- In2AlGaO6 (Cm): DFT-r2SCAN (remark: doubtful: it includes the strain energy of another functional's geometry) excess enthalpy over a mechanical mixture of Cmc21 InAlO3 and Cmc21 InGaO3 2.487 meV atom⁻¹